Computed values

Calculations on HfCl4 adsorbed on a full inhibitor layer of imidazole (bound by imidazole → C3H3N2* + ½ H2; 6.1 per nm²) on clean Cu(111) (lateral cell area 1.48 nm², under 10 Pa of gas) with transition-state theory on rev-vdW-DF2//r2SCAN+rVV10 (remark: not checked against measurements; with estimated vibrations) yield a base-10 logarithm of the equilibrium fractional coverage of the intact adsorbate at 250 °C, without reactions of -9.6.
With optB88-vdW//r2SCAN+rVV10, we obtain for the reaction [C8H18O3P]* + Mo(CO)6 → [C8H18O3P]Mo(CO)5* + CO at a full inhibitor layer of octylphosphonic acid (bound by OctPO3H2 → PC8H18O3* + ½ H2; 5.9 per nm²), less one molecule per cell, on bare Mo(110) (1.54 nm² cell) (remark: not checked against measurements; from a constrained structure, not a true saddle; the reference layer relaxed to a lower form) an apparent activation energy relative to the separated reactants of 5.38 eV and an E$_{TS}$ − E$_{IS}$, with the adsorbed state as initial state (IS) of 6.16 eV.